isolated neutral Pt–Au atom pair, lowest state identified, atoms colliding head-on, vs. initial relative kinetic energy by scalar-relativistic CCSD(T) (remark: not checked against measurements; lacks spin-orbit coupling, which matters here) -> distance of closest approach at 1 eV 1.994 Å, distance of closest approach at 3 eV 1.910 Å, distance of closest approach at 10 eV 1.747 Å, distance of closest approach at 30 eV 1.539 Å, distance of closest approach at 100 eV 1.277 Å
an isolated pair of neutral Se and Re atoms, lowest electronic state found, head-on collision, by centre-of-mass energy by scalar-relativistic MP2 (remark: not checked against measurements; lacks spin-orbit coupling, which matters here) -> distance of closest approach at 1 eV 1.805 Å, distance of closest approach at 3 eV 1.734 Å, distance of closest approach at 10 eV 1.594 Å, distance of closest approach at 30 eV 1.405 Å, distance of closest approach at 100 eV 1.152 Å, distance of closest approach at 300 eV 0.913 Å
isolated neutral Nb–I atom pair, lowest state identified, atoms colliding head-on, vs. initial relative kinetic energy by scalar-relativistic PBE0 (remark: not checked against measurements) -> distance of closest approach at 1 eV 2.038 Å, distance of closest approach at 3 eV 1.957 Å, distance of closest approach at 10 eV 1.784 Å, distance of closest approach at 30 eV 1.552 Å, distance of closest approach at 100 eV 1.250 Å, distance of closest approach at 300 eV 0.968 Å
isolated neutral Kr–W atom pair, lowest state identified, atoms colliding head-on, vs. initial relative kinetic energy by scalar-relativistic Hartree-Fock (remark: not checked against measurements; lacks spin-orbit coupling, which matters here) -> distance of closest approach at 1 eV 2.588 Å, distance of closest approach at 3 eV 2.198 Å, distance of closest approach at 10 eV 1.841 Å, distance of closest approach at 30 eV 1.524 Å, distance of closest approach at 100 eV 1.204 Å
isolated neutral Cd–Os atom pair, lowest state identified, atoms colliding head-on, vs. initial relative kinetic energy by scalar-relativistic LDA (remark: not checked against measurements) -> distance of closest approach at 300 eV 0.977 Å, distance of closest approach at 1000 eV 0.739 Å, distance of closest approach at 3000 eV 0.545 Å
isolated neutral S–V atom pair, lowest state identified, atoms colliding head-on, vs. initial relative kinetic energy by scalar-relativistic CCSD(T) (remark: not checked against measurements) -> distance of closest approach at 1 eV 1.572 Å, distance of closest approach at 3 eV 1.512 Å, distance of closest approach at 10 eV 1.373 Å, distance of closest approach at 100 eV 0.916 Å, distance of closest approach at 300 eV 0.697 Å, distance of closest approach at 1000 eV 0.4603 Å
isolated neutral Sn–Os atom pair, lowest state identified, atoms colliding head-on, vs. initial relative kinetic energy by scalar-relativistic ωB97M-V (remark: not checked against measurements; lacks spin-orbit coupling, which matters here) -> distance of closest approach at 1 eV 1.972 Å, distance of closest approach at 3 eV 1.899 Å, distance of closest approach at 10 eV 1.743 Å, distance of closest approach at 30 eV 1.527 Å, distance of closest approach at 100 eV 1.247 Å
an isolated pair of neutral He and Ru atoms, lowest electronic state found, head-on collision, by centre-of-mass energy by scalar-relativistic CCSD(T) (remark: not checked against measurements; less sure, as one determinant describes the pair poorly) -> distance of closest approach at 3000 eV 0.1505 Å
isolated neutral Be–Cd atom pair, lowest state identified, atoms colliding head-on, vs. initial relative kinetic energy by scalar-relativistic ωB97M-V (remark: not checked against measurements) -> distance of closest approach at 1 eV 2.082 Å, distance of closest approach at 3 eV 1.762 Å, distance of closest approach at 10 eV 1.382 Å, distance of closest approach at 30 eV 1.067 Å, distance of closest approach at 100 eV 0.792 Å, distance of closest approach at 300 eV 0.568 Å
isolated neutral S–La atom pair, lowest state identified, atoms colliding head-on, vs. initial relative kinetic energy by scalar-relativistic PBE0 (remark: not checked against measurements) -> distance of closest approach at 1000 eV 0.581 Å, distance of closest approach at 3000 eV 0.3944 Å
isolated neutral Si–Hg atom pair, lowest state identified, atoms colliding head-on, vs. initial relative kinetic energy by scalar-relativistic MP2 (remark: not checked against measurements) -> distance of closest approach at 1000 eV 0.583 Å
isolated neutral Mn–Mo atom pair, lowest state identified, atoms colliding head-on, vs. initial relative kinetic energy by scalar-relativistic MP2 (remark: not checked against measurements) -> distance of closest approach at 1 eV 2.129 Å, distance of closest approach at 100 eV 0.985 Å, distance of closest approach at 300 eV 0.793 Å, distance of closest approach at 1000 eV 0.593 Å, distance of closest approach at 3000 eV 0.412 Å
isolated neutral Zr–Ag atom pair, lowest state identified, atoms colliding head-on, vs. initial relative kinetic energy by scalar-relativistic CCSD(T) (remark: not checked against measurements) -> distance of closest approach at 1000 eV 0.686 Å, distance of closest approach at 3000 eV 0.4845 Å
isolated neutral Cr–Hf atom pair, lowest state identified, atoms colliding head-on, vs. initial relative kinetic energy by scalar-relativistic MP2 (remark: not checked against measurements; lacks spin-orbit coupling, which matters here; less sure, as one determinant describes the pair poorly; far from CCSD(T), as second order isn't enough) -> distance of closest approach at 1 eV 1.520 Å, distance of closest approach at 3 eV 1.483 Å
isolated neutral Si–Os atom pair, lowest state identified, atoms colliding head-on, vs. initial relative kinetic energy by scalar-relativistic PBE0 (remark: not checked against measurements) -> distance of closest approach at 300 eV 0.800 Å, distance of closest approach at 1000 eV 0.567 Å, distance of closest approach at 3000 eV 0.3976 Å
isolated neutral Xe–Ir atom pair, lowest state identified, atoms colliding head-on, vs. initial relative kinetic energy by scalar-relativistic r²SCAN (remark: not checked against measurements) -> distance of closest approach at 300 eV 1.025 Å, distance of closest approach at 1000 eV 0.768 Å, distance of closest approach at 3000 eV 0.565 Å
isolated neutral Br–Cs atom pair, lowest state identified, atoms colliding head-on, vs. initial relative kinetic energy by scalar-relativistic CCSD(T) (remark: not checked against measurements) -> distance of closest approach at 1 eV 2.189 Å, distance of closest approach at 3 eV 2.092 Å, distance of closest approach at 10 eV 1.878 Å, distance of closest approach at 30 eV 1.587 Å, distance of closest approach at 100 eV 1.247 Å, distance of closest approach at 300 eV 0.951 Å
an isolated pair of neutral Sc and Cu atoms, lowest electronic state found, head-on collision, by centre-of-mass energy by scalar-relativistic Hartree-Fock (remark: not checked against measurements) -> distance of closest approach at 1 eV 2.176 Å, distance of closest approach at 3 eV 1.889 Å, distance of closest approach at 10 eV 1.512 Å, distance of closest approach at 30 eV 1.215 Å, distance of closest approach at 100 eV 0.937 Å, distance of closest approach at 300 eV 0.709 Å
isolated neutral Ge–As atom pair, lowest state identified, atoms colliding head-on, vs. initial relative kinetic energy by scalar-relativistic CCSD(T) (remark: not checked against measurements) -> distance of closest approach at 1 eV 1.705 Å, distance of closest approach at 3 eV 1.635 Å, distance of closest approach at 10 eV 1.482 Å, distance of closest approach at 30 eV 1.276 Å, distance of closest approach at 100 eV 1.017 Å, distance of closest approach at 300 eV 0.803 Å
isolated neutral N–In atom pair, lowest state identified, atoms colliding head-on, vs. initial relative kinetic energy by scalar-relativistic Hartree-Fock (remark: not checked against measurements) -> distance of closest approach at 1000 eV 0.4449 Å, distance of closest approach at 3000 eV 0.2855 Å
isolated neutral Kr–Rh atom pair, lowest state identified, atoms colliding head-on, vs. initial relative kinetic energy by scalar-relativistic PBE0 (remark: not checked against measurements) -> distance of closest approach at 1 eV 2.092 Å, distance of closest approach at 3 eV 1.901 Å, distance of closest approach at 10 eV 1.657 Å, distance of closest approach at 30 eV 1.408 Å, distance of closest approach at 100 eV 1.136 Å, distance of closest approach at 300 eV 0.902 Å
an isolated pair of neutral F and Cd atoms, lowest electronic state found, head-on collision, by centre-of-mass energy by scalar-relativistic ωB97M-V (remark: not checked against measurements) -> distance of closest approach at 1000 eV 0.4767 Å, distance of closest approach at 3000 eV 0.3103 Å
isolated neutral B–Hf atom pair, lowest state identified, atoms colliding head-on, vs. initial relative kinetic energy by scalar-relativistic MP2 (remark: not checked against measurements; lacks spin-orbit coupling, which matters here) -> distance of closest approach at 3 eV 1.426 Å, distance of closest approach at 30 eV 1.046 Å, distance of closest approach at 100 eV 0.816 Å, distance of closest approach at 300 eV 0.608 Å
isolated neutral Kr–La atom pair, lowest state identified, atoms colliding head-on, vs. initial relative kinetic energy by scalar-relativistic r²SCAN (remark: not checked against measurements; r2SCAN's free La atom has a configuration that isn't the lowest in CCSD(T)) -> distance of closest approach at 1 eV 2.584 Å, distance of closest approach at 3 eV 2.292 Å, distance of closest approach at 10 eV 1.936 Å, distance of closest approach at 30 eV 1.609 Å, distance of closest approach at 100 eV 1.261 Å